Computed values

We ran r2SCAN with HSE06 band edges on the Cd_Ba defect in Ba3CdO9Ta2 in P-3m1 (1a site at (0, 0, 0)) and found that its charge-state transition level (2+/0) referenced to the VBM is 0.88 eV, its charge-state transition level (2+/0) under the CBM is 4.21 eV, its charge-state transition level (0/1-) referenced to the VBM is 3.94 eV, its charge-state transition level (0/1-) under the CBM is 1.16 eV, its charge-state transition level (1-/2-) referenced to the VBM is 3.99 eV and its charge-state transition level (1-/2-) under the CBM is 1.11 eV. We ran HSE06 on the (111) Ca6NbO8 surface in Fm-3m (terminated by half a plane of Ca, with O beneath, from the bulk band edges) and found that its electron affinity is 2.33 eV.